Calculations on Al/Mo(321) adlayer system with atomic Al (1.11 nm² of surface per periodic cell) with r2SCAN+rVV10//rev-vdW-DF2 (remark: not checked against measurements) yield a mean formation energy per adsorbate (0.9 per nm², against Al(s)) of -1.30 eV, a mean formation energy per adsorbate (5.4 per nm², against Al(s)) of -1.58 eV, a mean formation energy per adsorbate (10.8 per nm², against Al(s)) of -1.25 eV and a mean formation energy per adsorbate (16.2 per nm², against Al(s)) of -0.86 eV.
Calculations on the reaction Ni(hfac)* + Cl* + Hhfac(g) → Ni(hfac)2* + HCl(g) at the added Ni atom (originally bonded to 4 Cl) on NiCl<sub>2</sub> (10-14) with one NiCl<sub>2</sub> unit added (simulation cell with a 1.44 nm² cross-section parallel to the surface) with rev-vdW-DF2//r2SCAN+rVV10 (remark: not checked against measurements; crowded by its periodic images) yield a reaction energy of the ligand's uptake of -0.06 eV.
Calculations on BCl3 adsorbed on bare Rh(111) (coverage 1.01 per nm², intact) with r2SCAN+rVV10 (remark: at best metastable, as a reacted form is lower in r2SCAN+rVV10) yield a net Bader charge on the adsorbate of -0.30 e and a work function change on adsorption of -0.11 eV.
With transition-state theory on r2SCAN+rVV10, we obtain for Si2Cl6 adsorbed on a full inhibitor layer of aniline (bound by aniline → C6H6N* + ½ H2; 2.0 per nm²), less one molecule per cell, on pristine W(110) (cell footprint 1.48 nm²) (remark: not checked against measurements; a better pose may have been missed; with estimated vibrations) a Arrhenius activation energy of molecular desorption (400 °C) of 0.66 eV, a log10 of the prefactor of molecular desorption in s⁻¹ (400 °C) of 16.9, a log10 of the rate constant of molecular desorption in s⁻¹ (250 °C) of 10.5, a log10 of the rate constant of molecular desorption in s⁻¹ (400 °C) of 11.9 and a log10 of the rate constant of molecular desorption in s⁻¹ (550 °C) of 12.8.
Calculations on a Cl atom (in Cl5Ta; bonded to Ta; Cl-Ta 2.26 Å) of reacted TaCl5 (inserted into a surface Si-O bond) on dried amorphous SiO2, with strained, exposed Si and 1.4 free OH per nm² (coverage 0.69 per nm²) with r2SCAN on r2SCAN+rVV10 geometries (remark: one small patch, and a learned potential made the glass; the surface is metastable, as it has a lower form; other products may be lower) yield a Bader charge of Cl (ground state) of -0.48 e, a Bader charge of Cl (with the core hole, counting its charge) of 0.12 e and an adsorbate's gain of Bader electrons with the core hole (which overstates the charge transfer) of 0.13.
Calculations on the etch step (*Si)GeH(OH)2 + HF(g) + H2O(g) → *SiH + GeHF(OH)2(g) + H2O(g) (HF breaking the last Ge-Si back bond, with H2O as the proton's relay) on Si(111) with a single hydrogen atom chemisorbed on each first-layer silicon atom (computational cell spanning 1.15 nm² in the surface plane) with r2SCAN+rVV10 yield a zero-point correction to the activation barrier (from the adsorbed state) of -0.05 eV, a zero-point correction to the transition-state energy (relative to the separated reactants) of 0.16 eV, a zero-point correction to the co-adsorption energy of both molecules before reaction of 0.21 eV and a zero-point correction to the reaction energy (from the separated reactants to the separated products) of -0.01 eV.
Calculations on a free-standing (010) slab of antipolar orthorhombic (Pbca) ZrO<sub>2</sub> with 2 cation layers (indexed with a = 10.1 Å, b = 5.3 Å, c = 5.1 Å, no adsorbates) with HSE06 on r2SCAN+rVV10 geometries (remark: not checked against measurements) yield an energy of the crystal that it was cut from relative to the bulk monoclinic (P21/c) phase of 55.1 meV per cation.
Calculations on Cu_Mo at the (110) stacking fault in molybdenum disilicide in I4/mmm (fault vector 1/4[1-11]) with r2SCAN yield a Bader charge of Cu (on the site nearest the fault plane) of 0.00 e, a distance from Cu to its nearest atom (on the site nearest the fault plane) of 2.425 Å, a Bader charge of Cu (far from the fault) of 0.02 e, a distance from Cu to its nearest atom (far from the fault) of 2.605 Å and a relaxation volume (far from the fault) of 0.0 Å³.